Crystal; Space group; Case; Theory; Result
RbAu; Pm-3m; on the lattice of CsAu; PBE; "avg. NN distance rNN 3.784 Å; average of the 8 shortest interatomic distances from the Rb site 3.784 Å"
tetragonal ordered InP0.2As0.8; I-4m2; +3% [110] uniaxial strain, lateral dimensions fixed; r²SCAN; "avg. NN distance rNN 2.649 Å; minimum first-shell coordination distance d_min of As 2.664 Å; longest As–X distance (X = first-shell neighbor) 2.667 Å"
tetragonal Pb2AlNbO6; P4/mmm; under biaxial strain of +2% in the (001) plane, other dimensions fixed; PBE; "avg. NN distance rNN 2.129 Å; minimum first-shell coordination distance d_min of Al 1.952 Å; longest Al–X distance (X = first-shell neighbor) 2.032 Å"
monoclinic MnPS3; C2/m; under biaxial strain of +2.4% in the (001) plane, other dimensions fixed; rev-vdW-DF2; "avg. NN distance rNN 2.166 Å; minimum first-shell coordination distance d_min of P 2.055 Å; longest P–X distance (X = first-shell neighbor) 2.202 Å"
tetragonal TiNbO4; P-4m2; in the AlNbO4 lattice; PBEsol; "avg. NN distance rNN 1.942 Å; average of the 4 shortest interatomic distances from the Ti site 1.941 Å"
orthorhombic Ba2ZrRuO6; Cmmm; in the Ba2TiRuO6 lattice; PBE; "avg. NN distance rNN 2.156 Å; average of the 6 shortest interatomic distances from the Zr site 2.028 Å"
orthorhombic Cs2S3; Cmc2_1; under biaxial strain of +2% in the (010) plane, other dimensions fixed; PBEsol; "avg. NN distance rNN 2.612 Å; minimum first-shell coordination distance d_min of S 2.091 Å; longest S–X distance (X = first-shell neighbor) 2.091 Å"
monoclinic Al2TaNbO8; Cm; under biaxial strain of +2.4% in the (010) plane, other dimensions fixed; PBE; "avg. NN distance rNN 1.897 Å; minimum first-shell coordination distance d_min of O 1.798 Å; longest O–X distance (X = first-shell neighbor) 2.245 Å"
Sr2NH; R-3m; on the lattice of Sr2NF; PBE; "avg. NN distance rNN 2.638 Å; average of the 6 shortest interatomic distances from the H site 2.808 Å"
C40 VSi2; P6222; +3% biaxial strain in the (0001) plane, other dimensions held; PBEsol; "avg. NN distance rNN 2.491 Å; minimum first-shell coordination distance d_min of V 2.508 Å; longest V–X distance (X = first-shell neighbor) 2.723 Å"
Li2PtF6; P42/mnm; +3% biaxial strain in the (001) plane, other dimensions held; PBEsol; "avg. NN distance rNN 1.979 Å; minimum first-shell coordination distance d_min of Pt 1.955 Å; longest Pt–X distance (X = first-shell neighbor) 1.960 Å"
ilmenite CdSnO3; R-3; +3% biaxial strain in the (10-10) plane, other dimensions held; PBEsol; "avg. NN distance rNN 2.126 Å; minimum first-shell coordination distance d_min of O 2.084 Å; longest O–X distance (X = first-shell neighbor) 2.289 Å"
trigonal Ca2AsCl; P3m1; under biaxial strain of +3% in the (0001) plane, other dimensions fixed; PBEsol; "avg. NN distance rNN 2.852 Å; minimum first-shell coordination distance d_min of As 2.877 Å; longest As–X distance (X = first-shell neighbor) 2.995 Å"
orthorhombic TaNb2C3; Amm2; in the TaNb2N3 lattice; PBE; "avg. NN distance rNN 2.232 Å; average of the 6 shortest interatomic distances from the C site 2.236 Å"
NbTi3O8; C2/m; +2.4% uniaxial strain along [100], other dimensions held; PBE; "avg. NN distance rNN 1.989 Å; minimum first-shell coordination distance d_min of Nb 2.004 Å; longest Nb–X distance (X = first-shell neighbor) 2.048 Å"
Fe3ScC; Pm-3m; on the lattice of Fe3AlC; PBEsol; "avg. NN distance rNN 2.010 Å; average of the 12 shortest interatomic distances from the Sc site 2.625 Å"
orthorhombic CaPbNb2O6; Amm2; -4.5% [100] uniaxial strain, lateral dimensions fixed; PBEsol; "avg. NN distance rNN 2.082 Å; minimum first-shell coordination distance d_min of Ca 2.482 Å; longest Ca–X distance (X = first-shell neighbor) 2.993 Å"
RuCuAl4; Cmmm; -1.5% biaxial strain in the (100) plane, other dimensions held; r²SCAN; "avg. NN distance rNN 2.559 Å; minimum first-shell coordination distance d_min of Al 2.548 Å; longest Al–X distance (X = first-shell neighbor) 3.112 Å"
rhombohedral ReSSe; R3m; in the WSSe lattice; PBE+D3(BJ); "avg. NN distance rNN 2.438 Å; average of the 6 shortest interatomic distances from the Re site 2.471 Å"
monoclinic ordered InAs0.25Sb0.75; Cm; in the In4PSb3 lattice; PBEsol; "avg. NN distance rNN 2.707 Å; average of the 4 shortest interatomic distances from the As site 2.653 Å"
rhombohedral GeBiSbTe4; R3m; under biaxial strain of +1.6% in the (0001) plane, other dimensions fixed; rVV10; "avg. NN distance rNN 3.091 Å; minimum first-shell coordination distance d_min of Bi 3.127 Å; longest Bi–X distance (X = first-shell neighbor) 3.413 Å"
SnSiO4; C2; +3% biaxial strain in the (010) plane, other dimensions held; LDA; "avg. NN distance rNN 1.691 Å; minimum first-shell coordination distance d_min of Sn 1.905 Å; longest Sn–X distance (X = first-shell neighbor) 1.931 Å"
zinc-blende CdS; F-43m; +4.5% shear strain between [001] and [110]; PBEsol; "avg. NN distance rNN 2.522 Å; minimum first-shell coordination distance d_min of S 2.522 Å; longest S–X distance (X = first-shell neighbor) 2.533 Å"
monoclinic HfSn3S6Se2; Cm; in the TiSn3S6Se2 lattice; PBEsol; "avg. NN distance rNN 2.561 Å; average of the 6 shortest interatomic distances from the Hf site 2.561 Å"
cubic Sn2FeH6; Fm-3m; in the Pb2FeH6 lattice; PBE; "avg. NN distance rNN 1.847 Å; average of the 12 shortest interatomic distances from the Sn site 2.628 Å"
TiHfCN; R-3m; +2% uniaxial strain along [11-20], other dimensions held; PBEsol; "avg. NN distance rNN 2.185 Å; minimum first-shell coordination distance d_min of C 2.185 Å; longest C–X distance (X = first-shell neighbor) 2.243 Å"
double perovskite MgLa2TiO6; -; [010], [100] shear strain component = +2.25%; PBEsol; "avg. NN distance rNN 2.050 Å; minimum first-shell coordination distance d_min of Mg 2.038 Å; longest Mg–X distance (X = first-shell neighbor) 2.094 Å"
WMo3Se2Te6; Imm2; +2.25% shear strain between [001] and [100]; rVV10; "avg. NN distance rNN 2.696 Å; minimum first-shell coordination distance d_min of W 2.751 Å; longest W–X distance (X = first-shell neighbor) 2.766 Å"
ordered Sn0.5Ge0.5Se; -; atomically thin sheet, isotropic in-plane strain of +1.2%; rev-vdW-DF2; "avg. NN distance rNN 2.618 Å; thickness d from the bottommost to the topmost atom 8.388 Å; minimum first-shell coordination distance d_min of Sn 2.742 Å"
monoclinic VWSi4; C2/m; under biaxial strain of +3% in the (001) plane, other dimensions fixed; PBE; "avg. NN distance rNN 2.616 Å; minimum first-shell coordination distance d_min of V 2.605 Å; longest V–X distance (X = first-shell neighbor) 2.697 Å"
ZrTi3Si4; Pmmm; on the lattice of NbTi3Si4; LDA; "avg. NN distance rNN 2.557 Å; average of the 12 shortest interatomic distances from the Zr site 2.761 Å"
monoclinic Pb4S2SeTe; Pm; under biaxial strain of +2.25% in the (100) plane, other dimensions fixed; rev-vdW-DF2; "avg. NN distance rNN 2.934 Å; minimum first-shell coordination distance d_min of S 2.835 Å; longest S–X distance (X = first-shell neighbor) 3.346 Å"